Computed values

compound & system & functional & remark & bond length O-Si [Å] & bond length O-Si (to the adsorbate) [Å] \\
\hline
amorphous SiO$_2$ surface with OH at an areal density of 4.1 nm⁻² & surface O atom (bonded to Si, and to Si of the adsorbate; 0.3 Å below the adsorbate-free surface's top heavy atom; one of 2 alike) beside the adsorbed product of the step O-H* + O-SiHCl2* → (O)2SiHCl* + HCl (earlier: SiHCl3 binds at O-H and loses Cl as HCl), θ = 0.69 nm⁻² & r2SCAN+rVV10 & one small patch, and a learned potential made the glass; the surface is metastable, as it has a lower form; the product may have lower forms & 1.62 & 1.62 \\